crystal & space group & system & method & electron potential energy discontinuity at the fault, positive if higher on the cation-face side [eV] \\
\hline
SiC & #216 & CTB on (111), a rotation twin, under 2% compressive biaxial strain in the plane & LDA on r²SCAN geometries & 0.103 \\